Computed values

The reaction Zr* + N2H4(g) → Zr(N2H4)* at a top Zr atom (originally bonded to 6 F; already out on the surface, 6.4 Å from its lattice site) on fluorinated monoclinic ZrO2(-111), with 18.0 F per nm² (in a rebuilt form of the surface, 1.33 nm² cell) was studied in r2SCAN+rVV10 (remark: not checked against measurements; a state may be metastable; includes a rearrangement of the surface; the surface has many rebuilt forms, and lower ones may exist; the surface is metastable, as it has a lower form), where its ΔE of ligand uptake equals -1.57 eV.

Within r2SCAN+rVV10, the reaction Sn* + F* + NH3(g) → Sn(NH2)* + HF(g) at a top Sn atom (originally bonded to 5 O and 1 F) on surface-fluorinated rutile-type SnO<sub>2</sub>(110) with an areal F density of 9.3 nm⁻² (1.29 nm² cell) (remark: not checked against measurements; a state may be metastable; sensitive to the slab's thickness) is found to have a ΔE of ligand uptake of 0.36 eV.

The reaction Zr* + en(g) → Zr(en)* (en = ethylenediamine) at the added Zr atom (originally bonded to 6 F) on β-ZrF<sub>4</sub>(100) slab with one ZrF<sub>4</sub> unit added (1.54 nm² cell) was studied in ωB97M-V//r2SCAN+rVV10 (remark: not checked against measurements), where its ΔE of ligand uptake equals -3.22 eV.

The reaction YCl3* + PMe3(g) → YCl3(PMe3)* at a top Y atom (originally bonded to 5 O) on (111)-oriented bixbyite Y<sub>2</sub>O<sub>3</sub> with a clean surface (1.94 nm² cell) was studied in r2SCAN+rVV10 (remark: not checked against measurements; a state may be metastable), where its ΔE of ligand uptake equals -0.31 eV.

Within rev-vdW-DF2//r2SCAN+rVV10, the reaction HfH3* + F* + H2(g) → HfH4* + HF(g) at a top Hf atom (originally bonded to 6 F) on non-crystalline HfOF<sub>2</sub> (1.39 nm² cell) (remark: not checked against measurements; one site of one small amorphous model) is found to have a ΔE of ligand uptake of 1.79 eV.

The reaction Al* + F* + CF3COOH(g) → Al(CF3COO)* + HF(g) at a top Al atom (originally bonded to 3 F and 3 O) on fluorinated α-Al2O3(0001), with 10.2 F per nm² (in a rebuilt form of the surface, 1.37 nm² cell) was studied in rev-vdW-DF2//r2SCAN+rVV10 (remark: not checked against measurements; the surface has many rebuilt forms, and lower ones may exist), where its ΔE of ligand uptake equals -0.85 eV.

Within HSE06-D3(BJ)//r2SCAN+rVV10, the reaction Co(CF3COO)* + CF3COOH(g) → Co(CF3COO)2* + H* (on O) at a top Co atom (originally bonded to 5 O) on bare CoO(100) (1.42 nm² cell) (remark: not checked against measurements; includes a rearrangement of the surface) is found to have a ΔE of ligand uptake of -1.09 eV.

The reaction La(THF)* + THF(g) → La(THF)2* at a top La atom (originally bonded to 8 Cl) on (10-10) facet of LaCl<sub>3</sub> (1.96 nm² cell) was studied in r2SCAN+rVV10 (remark: not checked against measurements; a state may be metastable), where its ΔE of ligand uptake equals -0.54 eV.